alpha-quartz silicon(IV) oxide, F(i)-Hf(Si), total magnetic moment 1 μB for q = 0 and 0 μB for q = -1, metastable configuration at q = -1 by DD-r2SCAN (remark: such barriers missed their lab check, and real ones can be far lower) → classical e⁻ capture barrier (CCD curve crossing, q_initial = 0) 2.31 eV, Marcus barrier height for hole trapping at the defect with charge -1 0.37 eV
aqueous Ta-O scission with HF2⁻ as the etching species (TaO(OH)2-OTaO(OH)2 cluster for Ta2O5), microsolvated with 1 extra explicit H₂O, c(etchant) = 1 mol L⁻¹, new group adds to the metal first by r2SCAN-D4/SMD//B3LYP-D4 (remark: this method missed its lab check; the metal has fewer neighbors than in many solids, so may react far more easily than its film; the metal may hold too few waters; with so few waters the barrier may be far off; ωB97M-V's barriers on metals are below measured ones; forms with a further bridge, which can be much lower, were left out) → Δ‡G at 25 °C (greatest increase from the reactants or any preceding local minimum) 58.1 kJ mol⁻¹, log10 k (Eyring, per bond, k in s⁻¹, 25 °C, 1 M etchant) 2.6
NbSi2 (P6222), Mo migration by the vacancy mechanism, on Nb's site, paired with a vacancy of Nb by PBEsol on r2SCAN geometries (remark: not checked against measurements; an upper bound; activation energies built on it missed their lab check) → migration energy along [001] 5.16 eV, upper-bound activation energy for migration in three dimensions 5.24 eV, maximum saddle-point energy of the dopant-moving jumps, with the lowest dopant–vacancy pair as zero 5.14 eV
cubic CdTe (cadmium(II) telluride) (#216), under (110)[001] shear, all other stress components relaxed by r2SCAN → lowest vibrational frequency of a small supercell strained 24.5% in shear (rigid translations removed, imaginary shown as negative) 0.75 THz
wurtzite aluminium nitride, Ga(Al)-B(Al), charge +1, spin 1/2, about C1 symmetry, nucleus: Al with 4 N at 1.86 to 1.88 Å, 1.88 Å from the atom with the most spin, the higher in isotropic coupling's size of 2 such by HSE06 (remark: the isotropic part lacks core polarization) → isotropic hyperfine parameter a for ²⁷Al -28.2 MHz, ²⁷Al dipolar hyperfine coupling b (A_∥ = a_iso + 2b) 1.23 MHz
O vacancy with 2 added H atoms near the monoclinic HfO2(001)/amorphous SiO2 interface, at a depth of 6.2 Å in amorphous SiO2 from interface 1 by HSE06 (remark: one site in one model; the passivant doesn't stay bonded at the defect; includes a wider rearrangement of the stack; an unsure charge correction; this method missed its lab check) → E_t − E_V (+4/0, m-HfO2) 3.10 eV
initially adsorbate-free Al(110) slab with O added at an areal density of 2.2 nm⁻², recoil ejection of O from the surface, outermost surface O, 3-fold coordinated to Al, kicked straight out along the normal, lateral cell area 0.90 nm², 0 K by r2SCAN (remark: this method missed its lab check on differences between elements' cohesive energies) → unrelaxed removal energy of neutral O (all atoms fixed) 7.39 eV
HfSi(210) surface reaction SiF2N(CH3)2* → SiFN(CH3)2* + F* (Si-terminated slab, cell edges b < c < a) by rev-vdW-DF2 (remark: not checked against measurements) → reaction energy with each species adsorbed separately -0.20 eV
cubic ordered Mg0.25Zn0.75Se (#215), Pd(i), ordered phase of the alloy by HSE06 → r_min(Pd–Zn), charge state q = +2 2.71 angstrom, r_min(Pd–Zn), charge state q = +1 2.65 angstrom, r_min(Pd–Se), charge state q = 0 2.64 angstrom
elementary step Pt(CH3)2(CO)* + * → Pt(CH3)(CO)* + CH3* on Pt(111) by harmonic transition-state theory on rev-vdW-DF2 (remark: this method missed its lab check on barriers) → log10 k_fwd (s⁻¹) at 200 °C 7.6, log10 k_fwd (s⁻¹) at 300 °C 8.4, log10 k_fwd (s⁻¹) at 400 °C 9.1, log10 of the backward rate constant in site⁻¹ s⁻¹ at 300 °C and unit coverages 5.2
Li/Si co-doped rocksalt AlN with 4.17% Li and 8.33% Si on the cation sites, stress-free, Al42Si4Li2N48 SQS supercell, one configuration by r2SCAN+rVV10 (remark: this method missed its lab check) → energy difference from the wurtzite phase, E − E_wurtzite 330.6 meV per formula unit
additional He atom in a-WN, in one cell, at the most stable site, with nearby atoms N 2.33, N 2.38, N 2.39, N 2.41, N 2.42, N 2.42, N 2.48, W 2.69, W 2.87, W 2.89, W 2.94, W 2.96, W 3.21, W 3.22 Å away, without zero-point energy by PBEsol on rescaled r2SCAN geometries (remark: not checked against measurements; a learned potential made the glass) → solution energy at the most stable site per atom, relative to He gas 0.85 eV
monoclinic ZrO2 (P21/c), Ir on Zr's site, net spin 1 μB at charge -2 and 0 μB at charge -3 by r2SCAN (remark: one charge is never the lowest (negative U); such barriers missed their lab check, and real ones can be far lower) → classical e⁻ capture barrier (CCD curve crossing, q_initial = -2) 0.03 eV, Marcus barrier for electron capture in charge state -2 0.02 eV
c-boron monoarsenide, Mn(B), minimum-energy configuration at every charge state by r2SCAN (remark: not checked against measurements) → lowest eigenvalue of the elastic dipole tensor in charge state +1, with the Fermi level at the VBM (positive for lattice expansion) 9.9 eV, intermediate principal value of the elastic dipole tensor (positive = expansive) for charge state +1, Fermi level at the VBM 10.5 eV, maximum eigenvalue of the elastic dipole tensor P_ij for q = +1 and E_F = E_VBM (positive = expansive) 20.3 eV
Ga2O3 glass, reaction Ga-O + HF → Ga-F + H-O of one molecule with one Ga-O bond, one bond selected for low E_product, r = 1.78 Å, θ(Ga–O–Ga) = 140°, nearest neighbors of attacked Ga: 4 O, of leaving O: 2 Ga by PBE0-D3(BJ) on r2SCAN+rVV10 geometries (remark: a learned potential made the glass; the molecule falls apart with no barrier; the attacked bond doesn't fully break) → computed cell bandgap at the Γ point after the reaction 4.50 eV
o-hafnium(IV) oxide (#29), V(O)-Mg(Hf), charge +1, spin 1/2, on the O site with 3 Hf at a mean 2.10 Å, about C1 symmetry, nucleus: Hf with 7 O at 2.04 to 2.24 Å, 2.24 Å from the atom with the most spin by HSE06 (remark: this charge is never the stable one; the electron may be partly the host's own; the isotropic part lacks core polarization) → A_iso(¹⁷⁷Hf) -15.7 MHz, ¹⁷⁷Hf anisotropic hyperfine parameter b (A∥ = a + 2b) -0.59 MHz
SiO2 on Si(001), O atom (bonded to 2 Si at 1.59 to 1.66 Å with an angle of 152°; 3.5 Å from the defect's centre; 0.7 Å into the Si from the interface) at P on Si's site with added H (charge +2; 2.7 Å into the Si from the interface) in a stack by r2SCAN ΔSCF on HSE06 geometries (remark: atoms' shifts narrowly missed their lab check; one small model of the interface) → E_B(O 1s, with defect) − E_B(O 1s, same atom without defect) 1.31 eV
clean Si0.5Ge0.5(001)-2×1, strained to the lattice of Si (−2.0%), reaction N (adatom) + Si (top layer) → N (top layer) + Si (adatom) (an adatom's exchange into the top layer), 2.36 nm² cell by rev-vdW-DF2//r2SCAN+rVV10 (remark: not checked against measurements; a bare dimer is flat rather than buckled in some state; one random arrangement of the alloy) → energy of the products relative to the reactants 0.41 eV
V_O with added H near the a-Al2O3/a-SiO2 interface, at a depth of 0.5 Å in amorphous Al2O3 from interface 2 by r2SCAN (remark: one site in one model; the passivant doesn't stay bonded at the defect; its depth differs with its charge; this method missed its lab check) → O–H bond length in charge state +3 0.986 angstrom, harmonic wavenumber of the O-H stretching vibration for charge state +3 3398 cm-1, O-H stretching-mode wavenumber including anharmonicity, charge state +3 3158 cm-1, harmonic O-D stretch wavenumber at charge state +3 2473 cm-1, O-D local vibrational mode (LVM) frequency with anharmonic correction, charge state +3 2347 cm-1
gaseous Pt(CO)2(NCMe), name: (acetonitrile)dicarbonylplatinum by binary-encounter-Bethe (BEB) theory on G0W0 levels//ωB97X-D3(BJ) (remark: not checked against measurements) → σ_ion (total, electron impact, 10 eV) 0.259 Å², σ_ion (total, electron impact, 12 eV) 1.27 Å², σ_ion (total, electron impact, 15 eV) 3.03 Å², σ_ion (total, electron impact, 20 eV) 6.79 Å², σ_ion (total, electron impact, 30 eV) 12.7 Å², σ_ion (total, electron impact, 50 eV) 17.9 Å²
[Mg(C2H5O7P2)(H2O)4]⁻ = [Mg(C2H4O7P2)(H2O)4]²⁻ + H⁺ (aqueous), ligand, in any protonation state: 1-hydroxyethane-1,1-diphosphonate by ωB97M-V/SMD//B3LYP-D4 with no outer waters and a literature proton hydration energy (remark: this method missed its lab check; the method's mean absolute error on like measurements is 4.1 log units) → negative base-10 logarithm of the acid dissociation constant at 25 °C 9.4, standard molar Gibbs energy of reaction at 25 °C 53.8 kJ mol⁻¹
a-InGaZnO (In:Ga:Zn = 2:3:1), O atom (neighbours Ga at 1.90 Å (which has 5 O), Ga at 1.98 Å (4 O), In at 2.11 Å (5 O), Zn at 2.20 Å (5 O); 2.47 Å from the defect) at an O vacancy (charge 0; the missing O was bonded to 2 In and 2 Ga; nearest metals Ga at 1.6 Å, In at 1.8 Å, In at 2.5 Å, Ga at 2.8 Å and Zn at 2.9 Å), broadened by 1 eV, energy scale aligned to the experimental peak of ZnO by LAK with a full core hole on r2SCAN geometries (remark: such values missed their lab check; a learned potential made the glass) → O K-edge onset energy (σ = 0.25 Mb) 531.96 eV, centre of gravity of the oxygen K-edge X-ray absorption spectrum over 528–548 eV 538.46 eV, position of the 1st of 3 absorption peaks at the O K edge 535.2 eV, O K-edge absorption peak energy (2nd of 3 peaks) 539.5 eV, E_peak (O K-edge absorption, peak 3 of 3) 545.5 eV
TiB2 (P6/mmm), Bi on B's site, rich limits set by the pure elements or spontaneous vacancies, ignoring other compounds by PBEsol on r2SCAN geometries (remark: not checked against measurements; may not be converged with the cell's size) → solution energy of Bi under Ti-rich conditions, relative to bulk Bi 10.27 eV, solution energy of Bi under B-rich conditions, relative to bulk Bi 11.97 eV
InAl7N8 (Cm), interstitial K, an ordered alloy by r2SCAN → r_min(K–N), charge state q = +1 2.19 angstrom
tetragonal Cu2LaSi2 (#139) by PBEsol (remark: not checked against measurements) → a-axis Drude plasma energy squared 24.2 eV², ħ²ω_p² (Drude, E ∥ c) 25.0 eV²
gaseous GaCl3(NMe3), name: trichloro(trimethylamine)gallium by binary-encounter-Bethe (BEB) theory on Hartree-Fock orbitals with an ωB97M-V threshold (remark: this method missed its lab check) → peak electron-impact total ionization cross section (TICS) 21.2 Å²
homogeneous gas reaction Pt(CH3)2(CO)2 + OH → Pt(CH2)(CH3)(CO)2 + H2O (abstraction route) by ωB97X-D3(BJ) → Pt Hirshfeld charge (first product) 0.25 e, length of the newly formed O–H bond in the second product 0.96 angstrom, Mayer bond order of the second product's new oxygen–hydrogen bond 1.00, O Hirshfeld charge (product 2) -0.33 e
Si3H8(a) → SiH3SiH2SiH2(a) + H(a) on Si-terminated TaSi2(10-12) predosed to a coverage of 6.5 I atoms/nm², slab area 1.53 × 10⁻¹⁴ cm² per cell by harmonic transition-state theory on optB88-vdW//rev-vdW-DF2 (remark: the same calculation in rev-vdW-DF2 missed its lab check on clean surfaces' barriers; the surface itself rearranges; an adsorbed state may be short-lived; the search may have missed a lower arrangement of the layer; the barrier may be far too high, as the top wasn't joined to the reactant; no saddle, as the path falls straight to the products; further bonds break past the saddle) → log10 of the backward rate constant in site⁻¹ s⁻¹ at 300 °C and unit coverages 4.3
the reaction H2O* → OH* + H* on Si-terminated PtSi(011) (axes b < a < c) precovered with 15.8 Si per nm², 1.58 nm² cell by harmonic transition-state theory on r2SCAN+rVV10//rev-vdW-DF2 (remark: the same calculation in rev-vdW-DF2 missed its lab check on clean surfaces' barriers; the surface itself rearranges; the layer rearranges into a lower form than its reference; an adsorbed state may be short-lived; the search may have missed a lower arrangement of the layer) → log10 of the backward rate constant in site⁻¹ s⁻¹ at 300 °C and unit coverages -2.8
O2* → 2 O* on Ir(100) by rev-vdW-DF2 (remark: not checked against measurements) → reaction energy with each species adsorbed separately -2.23 eV
conversion of the ring species cyclo[C(O)CCH2CHCHCCHCH]* to cyclo[C(O)CCHCHCHCCHCH]* with release of H* onto Rh(100) by harmonic transition-state theory on optB88-vdW//rev-vdW-DF2 (remark: the same calculation in rev-vdW-DF2 missed its lab check on barriers) → log10 k_fwd (s⁻¹) at 200 °C 5.4, log10 k_fwd (s⁻¹) at 300 °C 6.8, log10 k_fwd (s⁻¹) at 400 °C 7.8, log10 of the backward rate constant in site⁻¹ s⁻¹ at 300 °C and unit coverages 5.0
gaseous SiMe(OMe), name: methoxo(methyl)silicon by binary-encounter-Bethe (BEB) theory on G0W0 levels//ωB97X-D3(BJ) (remark: this method missed its lab check) → peak electron-impact total ionization cross section (TICS) 11.6 Å²